crystal, case, functional, alloy formation energy referenced to the corresponding CrOBr and CrOCl sheets [meV/atom]
ordered CrOBr0.25Cl0.75, two-dimensional structure, MACE-MPA-0 (machine-learned potential), 0.393